First-principles data

crystal  system  theory  remark  result
amorphous InGaZnO4 (cooled at 270 K/ps)  O atom (neighbours Ga at 1.80 Å (which has 4 O), Zn at 1.93 Å (4 O), In at 2.25 Å (6 O)), defect-free, quenched sample 4, 1 eV broadening, energy scale calibrated to ZnO's measured peak  r2SCAN with half a core hole  such values missed their lab check; a learned potential made the glass  E_onset (O K-edge, σ = 0.25 Mb) 531.24 eV; O K-edge absorption centroid position in the 528–548 eV window 538.83 eV; oxygen K-edge absorption peak energy (1st of 5 peaks) 533.6 eV; absorption peak position E_peak at the O K edge (peak 2 of 5) 537.3 eV; hν at O K-edge XAS peak 3 of 5 538.7 eV; O K-edge NEXAFS peak position (4th of 5) 540.2 eV
In-Ga-Zn oxide (amorphous, 5:1:6 metal atomic ratio)  hydroxyl's O at interstitial H (charge +1)  r2SCAN with half a core hole  such values missed their lab check; a learned potential made the glass; some sites aren't minima in HSE06; some sites include a lasting rearrangement of the glass  mean O K-edge absorption onset over 30 sites (cross-section threshold 0.25 Mb, 1 eV broadening, calibrated to the measured ZnO peak) 533.30 eV; minimum O K-edge absorption onset over 30 sites (cross-section threshold 0.25 Mb, 1 eV broadening, calibrated to the measured ZnO peak) 532.36 eV; 30-site maximum of the O K-shell photoabsorption threshold E_th (0.25 Mb crossing, 1 eV smearing, calibrated to the experimental ZnO peak position) 534.36 eV; standard deviation (1σ) of the O K-edge absorption onset over 30 sites 0.48 eV; O K-edge absorption onset averaged over the 11 sites bonded to 2 In and 1 Zn (0.25 Mb threshold, 1 eV broadening, calibrated to the measured ZnO peak) 533.23 eV; O K-edge XAS onset energy averaged over the 7 sites coordinated by 3 In (at a cross section of 0.25 Mb, broadened by 1 eV, aligned to the experimental ZnO peak) 533.20 eV